Simulation summary

Within HSE06 on r²SCAN geometries, the 60° perfect dislocation in ZnS (F-43m, no. 216) (Burgers vector 1/2⟨110⟩, line along ⟨110⟩, glide plane (111), core structure: glide set, with a 5/7 ring and a single period, dipole array with cores 19 Å apart) (remark: not checked against measurements) is found to have a line energy (core and elastic parts, mean of the S and Zn cores) of 1.053 eV/Å. Within HSE06 on r²SCAN geometries, a Ga atom (bonded to 4 O; 3.80 Å from the defect) at interstitial H (charge +1; as a hydroxyl; nearest metals Ga at 2.4 Å, Ga at 2.4 Å, Ga at 2.9 Å, Ga at 3.1 Å and Ga at 3.7 Å) in amorphous Ga-Zn mixed oxide with a molar Ga-to-Zn ratio of 1:1 (remark: such values missed their lab check; a learned potential made the glass) is found to have a quadrupole coupling C_Q of ⁷¹Ga of 12.6 MHz. An O atom (bonded to 3 In and 1 Zn; 3.91 Å from the defect) at an O vacancy (charge 0; the missing O was bonded to 4 In; nearest metals In at 2.0 Å, In at 2.0 Å, In at 2.5 Å, In at 3.0 Å and Zn at 3.4 Å) in a-In–Ga–Zn–O with cation ratio In:Ga:Zn = 10:1:1 was studied in LAK on r²SCAN geometries (remark: such values missed their lab check; a learned potential made the glass; it may ionize in a larger cell), where its quadrupole coupling C_Q of ¹⁷O equals -2.32 MHz. Within r²SCAN molecular dynamics, one impact of a neutral 6.8 eV Xe atom on bare Pt(111) (incident at 45° from the normal, on a line that passes 1.53 Å from Pt at the top and 1.54 Å from Pt at the top, slab at 0 K) (remark: not checked against measurements; one trajectory, not a mean) is found to have a kinetic energy of the reflected Xe of 4.09 eV, a share of its energy that the reflected Xe keeps of 60.1 %, an exit angle of the reflected Xe (from the normal) of 57 degrees and a scattering angle of the reflected Xe (from its incident direction) of 79 degrees. Within PBEsol ΔSCF on r²SCAN geometries, a fluorine–arsenic defect pair (F_{O}–As_{Si}) in quartz (SiO₂) (P3₂21, no. 154) (charge -2, atom: As with 2 O at 1.83 Å and 1 Si at 2.50 Å, part of the defect) (remark: such values missed their lab check) is found to have a core-level As 3d binding-energy shift (relative to As on Si's site at charge +1) of -5.91 eV. Within ωB97X-D3(BJ), gaseous MgHCl (name: chlorohydridomagnesium) is found to have a zero-point energy of 0.175 eV. the aqueous cleavage of the Si-N bond of Si(NH2)3-NHSiH3 (a cluster model of silicon nitride) by HO2⁻ (keeping its O-O bond) (3 extra explicit H2O, [etchant] = 1 M, associative pathway) was studied in r²SCAN-D4/SMD//B3LYP-D4 (remark: this method missed its lab check; in ωB97M-V/SMD it lies below a neighboring minimum, so is no barrier from that side), where its Gibbs energy of the third transition state relative to the separated reactants (Si-N breaks and H transfer, 25 °C) equals 36.2 kJ/mol. CF₂C(O)CHC(CF₃)O on Cu(111) was studied in rev-vdW-DF2, where its shortest bond from adsorbate O to surface Cu equals 2.00 Å, its shortest bond from adsorbate C to surface Cu equals 2.02 Å, its longest O-C bond length within the adsorbate equals 1.27 Å, its longest C-C bond length within the adsorbate equals 1.55 Å and its longest C-F bond length within the adsorbate equals 1.38 Å. Within ωB97M-V/SMD//B3LYP-D4 with no outer waters, the aqueous conversion of [ZnCl3(H2O)]⁻ (tetrahedral, singlet) to [ZnCl3(H2O)2]⁻ (trigonal bipyramidal, singlet) (balanced with H2O(l)) (remark: not checked against measurements) is found to have a standard Gibbs energy change at 25 °C of 17.4 kJ/mol. Gold at a substitutional site (Au_{Ge}) in diamond-cubic Ge (overall spin moment 0 μB when the defect charge is +1, 1 μB when it is 0) was studied in HSE06 hybrid DFT (remark: the spin is unsure; from an extrapolated curve; such barriers missed their lab check, and real ones can be far lower), where its classical capture barrier from the configuration-coordinate curves (hole capture at charge 0) equals 0.01 eV. the reaction Ru(C6H6)(chd)* → Ru(C6H6)* + chd* on Ru(0001) precovered with 7.5 NH per nm² (1.59 nm² cell, chd: 1,3-cyclohexadiene) was studied in harmonic transition-state theory on r²SCAN+rVV10//rev-vdW-DF2 (remark: the same calculation in rev-vdW-DF2 missed its lab check on clean surfaces' barriers; DFT didn't follow the whole path; may be too fast, as any rise to the separated fragments isn't counted), where its log10 of the forward rate constant in s⁻¹ (200 °C) equals -10.2, its log10 of the forward rate constant in s⁻¹ (300 °C) equals -6.1, its log10 of the forward rate constant in s⁻¹ (400 °C) equals -3.2 and its log10 of the reaction probability per collision from the gas (300 °C, if the layer doesn't block it) equals -14.5. Within rev-vdW-DF2 on r²SCAN+rVV10 geometries, the reaction Si-F + NH3 → Si-NH2 + HF of one molecule with one Si-F bond in fluorinated silicate glass (SiOF) containing 7 at.% F (Si₃₆F₈O₆₈ cell) (one 1.58 Å bond chosen for a low-energy final state, first coordination shell 1 F + 3 O around the attacked Si and 1 Si around the leaving F) (remark: the same calculation in r2SCAN+rVV10 missed its lab check on reaction energies; the glass is a bond-switching model) is found to have a reaction energy (from the free gas and the empty glass, with the by-product removed to the gas, negative if favourable) of 0.64 eV.